DFT results

* Ga$_{2}$PtCa in Cmcm, #63: DFT (r2SCAN) Ca 3d partial density of states at the Fermi level per eV per Ca atom 0.34, Pt 5d partial density of states at the Fermi level per eV per Pt atom 0.23, Ga 4s partial density of states at the Fermi level per eV per Ga atom 0.055, Ga 4p partial density of states at the Fermi level per eV per Ga atom 0.43
* PuNaCsF$_{6}$ in P-31c, #163: hybrid DFT (HSE06) theoretical bandgap energy 4.0 eV